crystal; space group; theory; remark; net magnetic moment μ [μB per atom]
Ti3Ag2Ge3; C2/m; DFT-r2SCAN; -; 0.00
monoclinic InSiPS2; P21/m; r2SCAN+rVV10; -; 0.00
tetragonal Zr2SiO6; P42/mnm; DFT-r2SCAN; -; 0.00
monoclinic Mg3VN2Se2; P21/m; r2SCAN+rVV10; -; 0.00
triclinic Zn2SnO3(CO3); P1; r2SCAN+rVV10; -; 0.00
cubic Na2UO4; Fd-3m; r2SCANh; -; 0.00
SrMn2As2; Pnma; DFT-r2SCAN; -; 0.00
ZrFeSn2; Pmma; DFT-r2SCAN; the magnetic order is undecided; 0.67
tetragonal ScOsO4; P-421m; DFT-r2SCAN; -; 0.00
orthorhombic Ca2MoO4; Pbam; DFT-r2SCAN; -; 0.29
monoclinic Ce2CoSe4; P21; DFT-r2SCAN; -; 0.00
tetragonal Hf2WO7; P4/nmm; r2SCAN+rVV10; -; 0.00
monoclinic CoMoF7; P21/c; r2SCAN+U+rVV10; -; 0.00
hexagonal Re5Os4B; P63/mmc; DFT-r2SCAN; -; 0.00
VSi2B2O8; P-3; r2SCAN+U; -; 0.00
monoclinic Re3HSe4; C2/m; r2SCAN+rVV10; -; 0.00